{"formula": "ordered GeSe0.75S0.25", "sg": "P-1", "case": "B_S center, an ordered alloy", "xc": "r2SCAN+rVV10", "nearest-neighbour B–Ge distance, charge state +1 [Å]": 2.03, "off-center displacement of B (charge state +1) [Å]": 1.16, "nearest-neighbour B–Ge distance, charge state -1 [Å]": 2.12, "off-center displacement of B (charge state -1) [Å]": 0.22, "nearest-neighbour B–Ge distance, charge state -2 [Å]": 2.12, "off-center displacement of B (charge state -2) [Å]": 0.20}